reaction N2H4* → 2 NH2* on Ru(0001) precovered with 2.9 tmm per nm², 1.02 nm² cell, tmm: trimethylenemethane; harmonic transition-state theory on r2SCAN+rVV10//rev-vdW-DF2 (remark: the same calculation in rev-vdW-DF2 missed its lab check on clean surfaces' barriers); log10 of the forward rate constant in s⁻¹ at 200 °C 9.1; log10 of the forward rate constant in s⁻¹ at 300 °C 9.9; log10 of the forward rate constant in s⁻¹ at 400 °C 10.4; log10(k_rev/s⁻¹) at 300 °C, per site at unit coverages -7.8